First-principles data

Q: What does HSE06+D3 give for Pt₂SnSSe₅ [#156] (-1.2% biaxial strain in the (0001) plane)?
A: The calculated smallest direct gap is 1.528 eV, the energy relative to the unstrained cell is 3.643 meV/atom and the mean in-plane stress, positive in tension is -2.116 GPa.

Q: What does GGA-PBEsol give for ordered In₀.₅Ga₀.₅As₀.₂₅Sb₀.₇₅ [#166] (remark: without LO-TO splitting)?
A: The highest zone-center phonon frequency is 129 cm⁻¹.